{"formula": "monoclinic TaWS4", "sg": "Cm, monoclinic", "case": "sheet, number of layers: 2", "xc": "PBE+D3(BJ)", "electron work function [eV]": 5.66}
{"formula": "orthorhombic MoGeSi", "sg": "Pmn2_1, orthorhombic", "case": "(100) surface, slab thickness = 6.7 Å", "xc": "LDA", "electron work function [eV]": 4.85}
{"formula": "WSSe", "case": "Br_S defect in a sheet, 1 out of 12", "xc": "GGA-PBE", "remark": "doubtful", "electron work function [eV]": 3.77}
{"formula": "rhombohedral Ti2CN", "sg": "R-3m, rhombohedral", "case": "(10-10) surface, slab thickness = 5.2 Å", "xc": "optB86b-vdW", "electron work function [eV]": 4.16}
{"formula": "cubic EuB6", "sg": "Pm-3m, cubic", "case": "(110) surface, slab thickness = 5.8 Å", "experiment": "EuB6 (Pm-3m): work function 4.9 eV (probably apparent work function, thermionic emission)", "xc": "GGA-PBEsol", "electron work function [eV]": 4.98}
{"formula": "CaF2-type NiSi2", "case": "(110) surface, slab thickness = 9.6 Å", "experiment": "NiSi2 (Fm-3m): work function 5.03 eV", "xc": "GGA-PBE", "electron work function [eV]": 4.80}
{"formula": "tetragonal TaRuNiAl", "sg": "P4mm, tetragonal", "case": "(110) surface, slab thickness = 8.4 Å", "xc": "GGA-PBEsol", "electron work function [eV]": 4.51}
{"formula": "Ti3Cr2N5", "sg": "C2/m", "case": "(100) surface, 17.0 Å film", "xc": "r²SCAN", "electron work function [eV]": 3.74}